Calculated properties

We ran MS-PBEl on a (100)-oriented surface of LaIr2Ga2 in P4/nmm (t_film = 4.3 Å) and found that its work function is 3.59 eV.
We ran LDA on a (11-20)-oriented surface of V4AlC2P in P-6m2 (t_film = 4.4 Å) and found that its work function is 4.69 eV.
When the (001) surface of LaNiAu2 in Cmcm (11.2 Å film) is calculated with vdW-DF-C09, the work function is 4.10 eV.
When a (10-10)-oriented surface of Sc2BiSe in R-3m (t_film = 6.9 Å) is calculated with r²SCAN, the work function is 3.96 eV.
We ran HSE06 on a (11-20)-oriented surface of IrRh2Pt in R-3m (t_film = 8.1 Å) and found that its work function is 4.79 eV.
We ran PBEsol on a (100)-oriented surface of Au4In2SnSb in I4/mmm (t_film = 14.0 Å) and found that its work function is 4.37 eV.
When a (110)-oriented surface of Ir3ZnGa2 in P4/mmm (t_film = 4.3 Å) is calculated with r²SCAN, the work function is 4.98 eV.
We ran PBEsol on a (110)-oriented surface of Mg2Sc3Ni2 in Cmmm (t_film = 7.2 Å) and found that its work function is 3.69 eV.
We ran optPBE-vdW on the (001) surface of Ti5Mo in P-1 (6.6 Å film) and found that its work function is 4.40 eV.
When a (11-20)-oriented surface of BaAgBi in P-6m2 (t_film = 7.3 Å) is calculated with PBEsol, the work function is 3.32 eV.
We ran r²SCAN+SOC on a (100)-oriented surface of PdAu4In in C2/m (t_film = 8.7 Å) and found that its work function is 5.05 eV.
When a (100)-oriented surface of Au6Ag2Zn3 in C2/m (t_film = 9.2 Å) is calculated with r²SCAN, the work function is 4.59 eV.